First-principles data

DFT (PBE) predicts that epsilon-dititanium nitride (001) [P4<sub>2</sub>/mnm] (6.1 Å thick layer) has an average DOS within approximately ±0.2 eV of the Fermi level of 1.073 states/eV per atom.

DFT (r2SCAN) gives CN<sub>2</sub>Ti<sub>3</sub> (100) [C2/m] (13.5 Å thick layer) an average DOS within approximately ±0.2 eV of the Fermi level of 0.337 states/eV per atom.

DFT (LDA) predicts that C14 Al<sub>2</sub>Hf (10-10) (9.0 Å thick layer) has an average DOS within approximately ±0.2 eV of the Fermi level of 0.499 states/eV per atom.

DFT (PBE) predicts that Ge<sub>2</sub>MoSi<sub>2</sub>W [C2/m] has an average DOS within approximately ±0.2 eV of the Fermi level of 0.173 states/eV per atom.

DFT (PBEsol) gives the (010) surface of HfTa2C3 [Immm] (9.0 Å film) an average DOS within approximately ±0.2 eV of the Fermi level of 0.187 states/eV per atom.

r2SCAN+rVV10 gives CoSbTa (110) [F-43m] (10.5 Å thick layer) (remark: doubtful) an average DOS within approximately ±0.2 eV of the Fermi level of 0.385 states/eV per atom.

rev-vdW-DF2 predicts that the (11-20) surface of TaNbC [P3m1] (4.7 Å film) has an average DOS within approximately ±0.2 eV of the Fermi level of 0.877 states/eV per atom.

DFT (r2SCAN) predicts that GeSn (10-10) [P6<sub>3</sub>/mmc] (14.2 Å thick layer) (remark: doubtful) has an average DOS within approximately ±0.2 eV of the Fermi level of 0.569 states/eV per atom.

DFT (PBE) gives rutile iridium oxide (001) (8.0 Å thick layer) an average DOS within approximately ±0.2 eV of the Fermi level of 0.883 states/eV per atom.

rVV10 predicts that tungsten digermanide (001) [I4/mmm] (4.1 Å thick layer) has an average DOS within approximately ±0.2 eV of the Fermi level of 1.221 states/eV per atom.

PW91 predicts that Ag<sub>2</sub>CoCu (010) [C2/m] (5.4 Å thick layer) has an average DOS within approximately ±0.2 eV of the Fermi level of 0.927 states/eV per atom, an electron spin polarization in an energy window around E<sub>F</sub> of -60.51 % and a max. atomic spin moment m<sub>s</sub> of 1.870 μ_B.

optB88-vdW predicts that GePb [F-43m] has an average DOS within approximately ±0.2 eV of the Fermi level of 0.206 states/eV per atom and an average Fermi velocity of 8.061 10⁵ m/s.

DFT (PBE) gives the (11-20) surface of HfTaNb2N4 [P3m1] (7.5 Å film) an average DOS within approximately ±0.2 eV of the Fermi level of 0.613 states/eV per atom.

PW91 gives the (100) surface of AgCu2Sn [Pmmn] (4.4 Å film) (remark: doubtful) an average DOS within approximately ±0.2 eV of the Fermi level of 0.436 states/eV per atom.

DFT (PBE) gives CHfTi (100) [Cmmm] (10.6 Å thick layer) an average DOS within approximately ±0.2 eV of the Fermi level of 0.820 states/eV per atom.

DFT (LDA) predicts that an ultrathin sheet of MoS<sub>2</sub>TaTe<sub>2</sub> [Cm] (1-layer) has an average DOS within approximately ±0.2 eV of the Fermi level of 0.621 states/eV per atom.

DFT (PBE) gives AlTaCSi [R3m] an average DOS within approximately ±0.2 eV of the Fermi level of 0.269 states/eV per atom and an average Fermi velocity of 6.362 10⁵ m/s.

DFT (PBEsol) predicts that CN<sub>2</sub>Ti<sub>2</sub>Zr (110) [I4/mmm] (8.8 Å thick layer) has an average DOS within approximately ±0.2 eV of the Fermi level of 0.294 states/eV per atom.

DFT (PBE) gives a (110)-oriented film of AgSe (roughly 10 Å in thickness, outermost Se sites occupied by S) an average DOS within approximately ±0.2 eV of the Fermi level of 0.968 states/eV per atom.

rVV10 predicts that NaCl-type hafnium carbide (001) (7.0 Å thick layer) has an average DOS within approximately ±0.2 eV of the Fermi level of 0.167 states/eV per atom.

DFT (PBE) predicts that Al<sub>3</sub>Ru<sub>2</sub> [I4/mmm] has an average DOS within approximately ±0.2 eV of the Fermi level of 0.257 states/eV per atom.

LDA (VWN) predicts that a (110)-oriented film of AuNi<sub>2</sub>Sn (roughly 9 Å in thickness, outermost Sn sites occupied by Bi) has an average DOS within approximately ±0.2 eV of the Fermi level of 0.622 states/eV per atom.

DFT (PBEsol) gives HgPt<sub>3</sub> (111) [Pm-3m] (11.6 Å thick layer) an average DOS within approximately ±0.2 eV of the Fermi level of 1.013 states/eV per atom.

DFT (PBEsol) gives the (0001) surface of RuIr2 [P-3m1] (20.1 Å film) an average DOS within approximately ±0.2 eV of the Fermi level of 1.020 states/eV per atom.